When germanium-site iridium (Ir_Ge) in GeS2 (space group I-42d, #122) (1 in 10) is calculated with mBEEF (remark: doubtful: it includes the strain energy of another functional's geometry), the substitution energy is 2.70 eV.